Relaxed structures from a DFT study of Co(NO) adsorbed on Al/Co-terminated CoAl(110) precovered with 11.0 O per nm²

They can include metastable forms and reference structures, such as a clean host or a free molecule. Learned potentials proposed many of the starting structures, and made any amorphous part.

A slab (Al32Co33NO11, net moment 2.5 μB), relaxed in rev-vdW-DF2 with the first 32 atoms held:
77
Lattice="9.8332 0 0 -3.2777 9.2708 0 0 0 25" pbc="T T F"
Al 0 0 6
Co 2.458 0 6
Al 4.917 0 6
Co 7.375 0 6
Co -0.819 2.318 6
Al 1.639 2.318 6
Co 4.097 2.318 6
Al 6.555 2.318 6
Al -1.639 4.635 6
Co 0.819 4.635 6
Al 3.278 4.635 6
Co 5.736 4.635 6
Co -2.458 6.953 6
Al 0 6.953 6
Co 2.458 6.953 6
Al 4.917 6.953 6
Co 0.819 1.159 8.007
Al 3.278 1.159 8.007
Co 5.736 1.159 8.007
Al 8.194 1.159 8.007
Al 0 3.477 8.007
Co 2.458 3.477 8.007
Al 4.917 3.477 8.007
Co 7.375 3.477 8.007
Co -0.819 5.794 8.007
Al 1.639 5.794 8.007
Co 4.097 5.794 8.007
Al 6.555 5.794 8.007
Al -1.639 8.112 8.007
Co 0.819 8.112 8.007
Al 3.278 8.112 8.007
Co 5.736 8.112 8.007
Al 3.281 4.646 9.924
Al -1.622 4.669 9.906
Al 6.529 9.241 9.902
Al 1.639 2.299 10.027
Co 4.094 2.303 9.987
Al 6.564 2.337 10.012
Co 5.758 4.651 10.016
Co 2.462 6.944 10.014
Al 4.917 6.973 9.988
Al 1.632 9.257 9.97
Co 2.466 0.007 10.117
Co 7.339 0.025 10.086
Co -0.797 2.321 10.078
Co 0.824 4.587 10.074
Al 0 6.938 10.064
Co -2.445 6.951 10.076
Co 5.599 1.211 11.816
Co 7.491 3.641 11.802
Co 4.108 5.761 11.794
Co 0.583 0.819 11.913
Co 2.764 3.508 11.884
Co -0.872 5.641 11.897
Co 0.945 8.11 11.87
Co 5.694 8.199 11.899
Al 5.202 3.61 12.199
Al 1.676 5.745 12.17
Al 3.012 1.075 12.438
Al 8.022 1.265 12.423
Al 0.196 3.337 12.474
Al -1.563 7.951 12.504
O 1.601 2.244 12.834
O 4.189 2.321 12.892
Al 3.561 8.171 12.998
O 8.466 2.832 13.176
O 0.456 4.934 13.173
Al 6.179 6.28 13.227
O 2.201 7.129 13.156
O -0.195 8.812 13.297
O 6.631 0.597 13.355
O 5.109 4.941 13.364
O -1.933 6.414 13.389
O 5.163 7.687 13.808
Co 6.398 9.15 13.903
N 0.532 0.744 15.084
O 1.08 1.397 15.876

A slab (Al32Co33NO11, net moment 3.3 μB), relaxed in rev-vdW-DF2 with the first 32 atoms held:
77
Lattice="9.8332 0 0 -3.2777 9.2708 0 0 0 25" pbc="T T F"
Al 0 0 6
Co 2.458 0 6
Al 4.917 0 6
Co 7.375 0 6
Co -0.819 2.318 6
Al 1.639 2.318 6
Co 4.097 2.318 6
Al 6.555 2.318 6
Al -1.639 4.635 6
Co 0.819 4.635 6
Al 3.278 4.635 6
Co 5.736 4.635 6
Co -2.458 6.953 6
Al 0 6.953 6
Co 2.458 6.953 6
Al 4.917 6.953 6
Co 0.819 1.159 8.007
Al 3.278 1.159 8.007
Co 5.736 1.159 8.007
Al 8.194 1.159 8.007
Al 0 3.477 8.007
Co 2.458 3.477 8.007
Al 4.917 3.477 8.007
Co 7.375 3.477 8.007
Co -0.819 5.794 8.007
Al 1.639 5.794 8.007
Co 4.097 5.794 8.007
Al 6.555 5.794 8.007
Al -1.639 8.112 8.007
Co 0.819 8.112 8.007
Al 3.278 8.112 8.007
Co 5.736 8.112 8.007
Al 0.001 0 9.835
Al 3.278 4.635 9.835
Al 4.917 0 9.941
Al 1.632 2.322 9.987
Al 6.564 2.329 10.028
Al -1.638 4.635 9.979
Al -0.008 6.941 10.028
Al 4.924 6.948 9.987
Co 2.482 0.011 10.098
Co -0.813 2.349 10.089
Co 4.095 2.292 10.098
Co 0.792 4.619 10.089
Co 5.764 4.651 10.089
Co 7.37 6.921 10.089
Co 2.461 6.979 10.098
Co 4.074 9.259 10.098
Co 0.653 0.927 11.796
Co 5.685 1.086 11.841
Co 2.622 3.71 11.796
Co 3.935 5.56 11.795
Co 0.871 8.184 11.841
Co 5.903 8.343 11.795
Co 7.412 3.528 11.879
Co -0.856 5.742 11.879
Al 8.079 1.188 12.4
Al 3.062 1.311 12.379
Al 4.983 3.377 12.4
Al 1.573 5.893 12.399
Al 3.495 7.959 12.378
Al -1.523 8.082 12.4
Al 0.149 3.371 12.592
Al 6.408 5.899 12.591
O 1.619 2.332 12.9
O 4.937 6.939 12.899
O 6.793 0.266 13.294
O 4.543 1.857 13.294
O 8.524 2.653 13.278
O 6.215 4.285 13.278
O 0.341 4.985 13.278
O -1.968 6.618 13.279
O 2.014 7.413 13.294
O -0.237 9.004 13.294
Co 4.917 -0.001 14.179
N 1.643 9.27 15.837
O 1.65 9.268 16.994

A slab (Al32Co33NO11, net moment 0.7 μB), relaxed in rev-vdW-DF2 with the first 32 atoms held:
77
Lattice="9.8332 0 0 -3.2777 9.2708 0 0 0 25" pbc="T T F"
Al 0 0 6
Co 2.458 0 6
Al 4.917 0 6
Co 7.375 0 6
Co -0.819 2.318 6
Al 1.639 2.318 6
Co 4.097 2.318 6
Al 6.555 2.318 6
Al -1.639 4.635 6
Co 0.819 4.635 6
Al 3.278 4.635 6
Co 5.736 4.635 6
Co -2.458 6.953 6
Al 0 6.953 6
Co 2.458 6.953 6
Al 4.917 6.953 6
Co 0.819 1.159 8.007
Al 3.278 1.159 8.007
Co 5.736 1.159 8.007
Al 8.194 1.159 8.007
Al 0 3.477 8.007
Co 2.458 3.477 8.007
Al 4.917 3.477 8.007
Co 7.375 3.477 8.007
Co -0.819 5.794 8.007
Al 1.639 5.794 8.007
Co 4.097 5.794 8.007
Al 6.555 5.794 8.007
Al -1.639 8.112 8.007
Co 0.819 8.112 8.007
Al 3.278 8.112 8.007
Co 5.736 8.112 8.007
Al 6.578 2.335 9.903
Al 4.902 6.929 9.928
Co 2.468 0 10.011
Co -0.782 2.306 10.039
Al 1.666 2.321 9.981
Al -1.631 4.619 9.978
Co 0.831 4.625 10.012
Al 3.288 4.641 10.048
Al 0.001 6.931 9.958
Co 7.364 6.929 10.03
Al -3.266 9.248 9.989
Co 4.066 9.265 10.044
Al 4.925 0.032 10.054
Co 4.096 2.31 10.134
Co 5.724 4.65 10.067
Co 2.444 6.998 10.052
Co 0.952 1.105 11.834
Co 7.362 3.435 11.85
Co -0.842 5.781 11.843
Co 5.651 8.018 11.797
Co 2.39 3.482 11.888
Co 4.033 5.964 11.864
Co 0.531 8.104 11.909
Co 5.987 1.55 11.951
Al 8.392 1.049 12.14
Al 1.576 5.853 12.179
Al -1.876 7.992 12.235
Al -0.09 3.418 12.264
Al 6.546 5.704 12.316
Al 3.51 1.268 12.523
Al 3.054 8.329 12.488
O 4.929 0.146 12.914
O 2.276 0.07 12.979
Al 4.626 3.828 12.995
O 1.087 4.428 13.118
O 4.634 8.856 13.105
O 6.168 2.965 13.231
O -1.972 6.52 13.234
O 2.743 6.741 13.172
O -0.312 1.937 13.313
O 5.155 5.436 13.397
O 3.37 2.735 13.489
Co 7.788 2.564 14.011
N 7.788 2.431 15.645
O 7.786 2.526 16.799

A slab (Al32Co33NO11, net moment 2.5 μB), relaxed in rev-vdW-DF2 with the first 32 atoms held:
77
Lattice="9.8332 0 0 -3.2777 9.2708 0 0 0 25" pbc="T T F"
Al 0 0 6
Co 2.458 0 6
Al 4.917 0 6
Co 7.375 0 6
Co -0.819 2.318 6
Al 1.639 2.318 6
Co 4.097 2.318 6
Al 6.555 2.318 6
Al -1.639 4.635 6
Co 0.819 4.635 6
Al 3.278 4.635 6
Co 5.736 4.635 6
Co -2.458 6.953 6
Al 0 6.953 6
Co 2.458 6.953 6
Al 4.917 6.953 6
Co 0.819 1.159 8.007
Al 3.278 1.159 8.007
Co 5.736 1.159 8.007
Al 8.194 1.159 8.007
Al 0 3.477 8.007
Co 2.458 3.477 8.007
Al 4.917 3.477 8.007
Co 7.375 3.477 8.007
Co -0.819 5.794 8.007
Al 1.639 5.794 8.007
Co 4.097 5.794 8.007
Al 6.555 5.794 8.007
Al -1.639 8.112 8.007
Co 0.819 8.112 8.007
Al 3.278 8.112 8.007
Co 5.736 8.112 8.007
Al -1.612 4.665 9.902
Al 6.539 9.237 9.906
Al 1.636 9.26 9.924
Al 1.63 2.299 10.012
Co 4.1 2.333 9.986
Al 6.556 2.338 10.027
Al 3.284 4.649 9.97
Al 0 6.934 9.987
Co 2.455 6.962 10.014
Co -0.842 9.256 10.016
Co 7.371 0.049 10.075
Co 8.991 2.314 10.078
Co 0.855 4.611 10.087
Co 5.728 4.628 10.116
Al 4.916 6.968 10.064
Co 7.361 6.955 10.076
Co 0.702 0.997 11.802
Co 2.594 3.424 11.816
Co 0.805 8.147 11.793
Co 5.428 1.128 11.883
Co 7.61 3.819 11.914
Co -0.78 5.71 11.898
Co 3.972 5.796 11.87
Co 5.787 8.264 11.897
Al 2.99 1.026 12.199
Al 3.239 8.163 12.171
Al 0.17 3.374 12.421
Al 5.181 3.562 12.437
Al 7.995 1.297 12.471
Al 6.479 5.956 12.505
O 6.592 2.391 12.833
O 4.005 2.315 12.89
Al 1.357 5.737 12.991
O -0.276 1.807 13.172
O 2.718 6.777 13.157
Al -1.264 7.629 13.226
O 4.461 8.972 13.174
O 5.112 5.094 13.298
O 1.561 4.04 13.353
O 6.849 7.494 13.391
O -0.193 8.969 13.366
O -0.244 6.223 13.805
Co -1.478 4.76 13.906
N 7.675 3.889 15.086
O 7.14 3.225 15.879

A slab (Al32Co32O10), relaxed in rev-vdW-DF2 with the first 32 atoms held:
74
Lattice="9.8332 0 0 -3.2777 9.2708 0 0 0 25" pbc="T T F"
Al 0 0 6
Co 2.458 0 6
Al 4.917 0 6
Co 7.375 0 6
Co -0.819 2.318 6
Al 1.639 2.318 6
Co 4.097 2.318 6
Al 6.555 2.318 6
Al -1.639 4.635 6
Co 0.819 4.635 6
Al 3.278 4.635 6
Co 5.736 4.635 6
Co -2.458 6.953 6
Al 0 6.953 6
Co 2.458 6.953 6
Al 4.917 6.953 6
Co 0.819 1.159 8.007
Al 3.278 1.159 8.007
Co 5.736 1.159 8.007
Al 8.194 1.159 8.007
Al 0 3.477 8.007
Co 2.458 3.477 8.007
Al 4.917 3.477 8.007
Co 7.375 3.477 8.007
Co -0.819 5.794 8.007
Al 1.639 5.794 8.007
Co 4.097 5.794 8.007
Al 6.555 5.794 8.007
Al -1.639 8.112 8.007
Co 0.819 8.112 8.007
Al 3.278 8.112 8.007
Co 5.736 8.112 8.007
Al 0.001 0 9.844
Al 3.278 4.635 9.845
Al 4.917 0 9.962
Al 1.639 2.317 9.989
Al 6.556 2.317 10.047
Al -1.638 4.635 9.962
Al 0 6.953 10.047
Al 4.917 6.953 9.988
Co 2.482 0.016 10.081
Co -0.811 2.345 10.082
Co 4.09 2.29 10.081
Co 0.797 4.619 10.082
Co 5.76 4.652 10.082
Co 7.367 6.925 10.082
Co 2.467 6.98 10.081
Co 4.074 9.254 10.081
Co 0.67 0.946 11.799
Co 2.609 3.689 11.799
Co 3.948 5.582 11.798
Co 5.887 8.324 11.798
Co 5.685 1.085 11.866
Co 7.427 3.55 11.867
Co -0.871 5.72 11.867
Co 0.872 8.185 11.866
Al 8.11 1.22 12.345
Al 5.002 3.417 12.345
Al 1.554 5.853 12.345
Al -1.554 8.051 12.345
Al 3.112 1.276 12.587
Al 0.168 3.358 12.589
Al 6.389 5.912 12.588
Al 3.444 7.994 12.587
O 1.64 2.317 12.906
O 4.917 6.953 12.905
O 6.88 0.336 13.247
O 4.581 1.962 13.247
O 8.532 2.673 13.248
O 6.232 4.299 13.248
O 0.324 4.971 13.248
O -1.976 6.597 13.248
O 1.976 7.308 13.247
O -0.323 8.933 13.247
